1. YCo3O6 [C2/m], (010) surface, ending in CoO2 over YCoO2: r2SCAN+U specific surface energy 1.89 J/m2
2. RhVO4 [Cmcm], (112) surface, ending in 2 O over O: DFT (r2SCAN) specific surface energy 1.30 J/m2
3. B2 PdAl(110) surface [Pm-3m], terminated by PdAl over PdAl: DFT (r2SCAN) specific surface energy 1.33 J/m2
4. bismuth tantalum oxide BiTa7O19 [P-6c2], (0001)-oriented surface, terminated by half a plane of O over O: DFT (r2SCAN) specific surface energy 1.59 J/m2
5. intermetallic ZrPd2(110) surface [I4/mmm], terminated by ZrPd2 over ZrPd2: DFT (r2SCAN) specific surface energy 1.51 J/m2
6. zirconium titanium oxide ZrTiO4 [P2/c], (11-1)-oriented surface, terminated by 2 O over O: DFT (r2SCAN) specific surface energy 1.02 J/m2
7. titanium copper antimonide Ti5CuSb3 [P63/mcm], (10-10)-oriented surface, terminated by Sb over Ti: DFT (r2SCAN) specific surface energy 1.24 J/m2
8. lanthanum scandium chromium sulfide La2ScCrS6 [P21/c], (10-1)-oriented surface, terminated by S over S and S: DFT (r2SCAN) specific surface energy 0.79 J/m2
9. HfBe [Cmcm], (110) surface, ending in Hf over Be: DFT (r2SCAN) specific surface energy 2.36 J/m2
10. barium strontium iridium oxide Ba2SrIrO6 [C2/m], (001)-oriented surface, terminated by half a plane of Sr over O: DFT (r2SCAN) specific surface energy 1.04 J/m2
11. calcium rhodium silicide CaRh2Si2 [I4/mmm], (001)-oriented surface, terminated by half a plane of Ca over Si: DFT (r2SCAN) specific surface energy 1.34 J/m2
12. intermetallic Nb6RhPd(111) surface [Pm-3], terminated by half a plane of Pd over 3 Nb: DFT (r2SCAN) specific surface energy 2.55 J/m2
13. K3ZnH5 [I4/mcm], (101) surface, ending in half a plane of H over H and K: DFT (r2SCAN) specific surface energy 0.33 J/m2
14. calcium molybdenum oxide CaMo2O4 [Fd-3m], (100)-oriented surface, terminated by half a plane of Mo over 2 O: r2SCAN+U specific surface energy 2.20 J/m2
15. YFeRh4Ga2 [P4/mmm], (001) surface, ending in half a plane of YGa over 2 Rh: DFT (r2SCAN) specific surface energy 1.87 J/m2
16. CoCO3(10-10) surface [R-3c], terminated by O over CoCO: r2SCAN+U specific surface energy 0.91 J/m2
17. A15 Nb3Sn [Pm-3n], (110) surface, ending in half a plane of Sn over Nb: DFT (r2SCAN) specific surface energy 2.15 J/m2
18. TaFeGe [Pnma], (100) surface, ending in Ta over Fe: DFT (r2SCAN) specific surface energy 2.63 J/m2
19. K2SnBr6 [P4/mnc], (201) surface, ending in half a plane of Br over half a plane of Br, half a plane of K2Br2, half a plane of Br, Sn, half a plane of Br and K2Br2: r2SCAN+rVV10 specific surface energy 0.17 J/m2
20. ZnSe2O5 [Pbcn], (001) surface, ending in Se over O: DFT (r2SCAN) specific surface energy 0.27 J/m2
21. calcium yttrium oxide CaY2O4 [Pnma], (001)-oriented surface, terminated by O over O and Ca: DFT (r2SCAN) specific surface energy 0.91 J/m2
22. strontium calcium telluride SrCaTe2 [R-3m], (10-17)-oriented surface, terminated by half a plane of Ca over Te: r2SCAN+rVV10 specific surface energy 0.65 J/m2
23. Rh2CuGe [Fm-3m], (111) surface, ending in half a plane of Ge over Rh: DFT (r2SCAN) specific surface energy 2.10 J/m2
24. ZrRhZn [Cmcm], (130) surface, ending in Rh over Zr: DFT (r2SCAN) specific surface energy 1.62 J/m2